First-principles data

Crystal & Space group & Functional & Remark & Result \\
\hline
La$_{6}$Pd$_{5}$Ag & Immm & DFT (r2SCAN) & - & permittivity at 633 nm (ε1) 6.5; permittivity at 633 nm (ε2) 18 \\
NiPt2Cu5 & Pbam & DFT (r2SCAN) & - & volume 12.4 Å³/atom \\
La$_{5}$IrS$_{4}$ & I4/m & r2SCAN+rVV10 & - & electrons per atom (filled shells, La 5d) 2.0; band centre from the Fermi level (filled shells, La 5d) -3.05 eV; electrons per atom (filled shells, La 4f) 0.2; band centre from the Fermi level (filled shells, La 4f) -2.53 eV; electrons per atom (filled shells, Ir 5d) 8.0; band centre from the Fermi level (filled shells, Ir 5d) -2.66 eV \\
Ca$_{2}$ScPt$_{7}$As$_{3}$ & I$\bar{4}$m2 & DFT (r2SCAN) & - & nearest neighbours (Pt–As) 2.38 Å; nearest neighbours (Pt–Pt) 2.82 Å; nearest neighbours (Sc–Pt) 2.82 Å; nearest neighbours (Ca–Pt) 3.09 Å \\
Ca$_{2}$Rh$_{4}$GaAs$_{3}$ & P$\bar{4}$m2 & DFT (r2SCAN) & - & nearest neighbours (Rh–As) 2.39 Å; nearest neighbours (Rh–Ga) 2.48 Å; nearest neighbours (Ca–Rh) 3.16 Å \\
MgZr2Ir9 & P4/mmm & DFT (r2SCAN) & - & resistivity times mean free path along worst axis 15.9 ×10⁻¹⁶ Ω m² \\
Ag$_{2}$Cr$_{3}$SbS$_{8}$ & R$\bar{3}$m & DFT (r2SCAN) & - & sizes of spin moments (with spin-orbit coupling, Cr) 2.74 μB \\
L12 HfPt$_{3}$ & Pm$\bar{3}$m & DFT (r2SCAN) & metallic, and in good metals electrons carry most of the heat & electronic thermal conductivity by Wiedemann Franz at 300 K 99 W/(m K); bulk over shear modulus 2.11; longitudinal sound speed 4.57 km/s; transverse sound speed 2.46 km/s; mean sound speed 2.75 km/s; Debye temperature 324 K; minimum lattice thermal conductivity 0.83 W/(m K) \\
TlAgIn2Cl8 & R-3 & hybrid DFT (HSE06) & - & calculated least direct gap 4.03 eV; calculated band gap with spin-orbit coupling 4.01 eV; calculated least direct gap with spin-orbit coupling 4.01 eV \\
Ba4RhSn & C2/c & DFT (r2SCAN) & - & volume 40.3 Å³/atom \\
La$_{2}$ScAl & P2$_{1}$/m & DFT (r2SCAN) & - & volume 28.5 Å³/atom \\
Ti$_{2}$TaPd & P4/mmm & DFT (r2SCAN) & - & resistivity times mean free path along worst axis 14.7 ×10⁻¹⁶ Ω m² \\